Calculated properties

ZrTiSn (space group P4/nmm, tetragonal) was studied in DFT-r2SCAN, where its Curie transition temperature equals 126 K, its magnetic transition temperature (MFA) equals 335 K and its Curie-Weiss temperature θCW equals 335 K. Within r²SCAN + spin-orbit coupling, MgRuNbO6 (space group P42nm, tetragonal) is found to have an orbital moment of Ru for c-axis magnetisation of -0.012 μ_B and an orbital moment per Ru atom (M ∥ a) of -0.018 μ_B. BaPtRuO6 (space group P312, trigonal) was studied in DFT-r2SCAN, where its 1D u_rms(Ba) at 298 K equals 0.101 Å, its 1D u_rms(Pt) at 298 K equals 0.075 Å, its 1D u_rms(Ru) at 298 K equals 0.077 Å and its 1D u_rms(O) at 298 K equals 0.104 Å. VFeCoRh (space group I-4m2) was studied in r²SCAN + spin-orbit coupling, where its orbital moment per Rh atom (M ∥ a) equals 0.026 μ_B.